Simulation summary

- exchange reaction Mo(CH3)Cl4(g) + Al(CH3)3(g) → Mo(CH3)2Cl3(g) + Al(CH3)2Cl(g): r²SCAN-D4//ωB97X-D3(BJ) (remark: not checked against measurements) enthalpy of TS 2 of 2 at 298 K relative to the separated reactants, doublet surface -63.3 kJ mol⁻¹
- gas-phase addition MoO2(acac)2 + BH3 → MoH(O)(BH2O)(acac)2, acac: acetylacetonate: PBE0-D3(BJ)//ωB97X-D3(BJ) (remark: not checked against measurements) enthalpy of the singlet transition state for step 2 of 2 relative to the separated reactants at 298 K -45.2 kJ mol⁻¹
- gas-phase ligand exchange MoO2(acac)2 + AlCl3 → MoO2(acac)Cl + Al(acac)Cl2, acac: acetylacetonate: ωB97M-V//ωB97X-D3(BJ) (remark: not checked against measurements; part of the path wasn't followed, so the barrier may be higher) enthalpy barrier at 298 K for the singlet channel relative to the free reactants -92.5 kJ mol⁻¹
- gas-phase ligand exchange Sc(MeCp)3 + Al(CH3)3 → Sc(MeCp)2(CH3) + Al(MeCp)(CH3)2: r²SCAN-D4//ωB97X-D3(BJ) (remark: not checked against measurements) enthalpy of the singlet transition state for step 1 of 2 relative to the separated reactants at 298 K 0.0 kJ mol⁻¹
- exchange reaction VCl4(g) + Al(C2H5)3(g) → V(C2H5)Cl3(g) + Al(C2H5)2Cl(g): ωB97M-V//ωB97X-D3(BJ) (remark: not checked against measurements; part of the path wasn't followed, so the barrier may be higher) transition-state enthalpy at 298 K (relative to the separated reactants, doublet path) -21.7 kJ/mol
- gas-phase ligand exchange TiH(N(CH3)2)2Cl + SiH4 → TiH2(N(CH3)2)2 + SiH3Cl: ωB97M-V//ωB97X-D3(BJ) (remark: not checked against measurements; a lower saddle may exist; one step's saddle wasn't found in DFT) enthalpy of the singlet transition state for step 1 of 2 relative to the separated reactants at 298 K 118.1 kJ mol⁻¹
- the gas-phase protolysis Ti(CH3)2Cp2 + HI → Ti(CH3)2CpI + CpH: ωB97M-V//ωB97X-D3(BJ) (remark: this method missed its lab check on activation energies) enthalpy of the singlet transition state for step 2 of 2 relative to the separated reactants at 298 K 113.7 kJ mol⁻¹
- gas-phase ligand exchange Ni(Me-amd)2 + BH3 → NiH(Me-amd) + BH2N(C(CH3)(NCH3))(CH3), Me-amd: N,N'-dimethylacetamidinate: ωB97M-V//ωB97X-D3(BJ) (remark: not checked against measurements; spin-contaminated) enthalpy of the singlet transition state for step 1 of 2 relative to the separated reactants at 298 K -121.1 kJ mol⁻¹
- the gas-phase protolysis Ti(N(CH3)2)2Cl2 + N2H4 → Ti(N(CH3)2)2(NH2NH)Cl + HCl: PW6B95-D3(BJ)//ωB97X-D3(BJ) (remark: the same calculation in ωB97M-V missed its lab check on activation energies; DFT didn't confirm the whole path) enthalpy of the singlet transition state for step 1 of 2 relative to the separated reactants at 298 K 9.3 kJ mol⁻¹
- gas-phase reaction of (acac)Ir(cod) with SiH2Cl2 to form Ir(SiHCl2)(cod) and enolic acetylacetone, Hacac: acetylacetone (enol), acac: acetylacetonate, cod: 1,5-cyclooctadiene: PW6B95-D3(BJ)//ωB97X-D3(BJ) (remark: not checked against measurements) enthalpy of the singlet transition state for step 2 of 2 relative to the separated reactants at 298 K 38.0 kJ mol⁻¹
- gas-phase ligand exchange Ru(acac)2(CO)2 + AlH3 → RuH(acac)(CO)2 + AlH2(acac), acac: acetylacetonate: PW6B95-D3(BJ)//ωB97X-D3(BJ) (ωB97X-V for some structures) (remark: not checked against measurements; one step's saddle wasn't found in DFT) enthalpy of the singlet transition state for step 1 of 2 relative to the separated reactants at 298 K -52.4 kJ mol⁻¹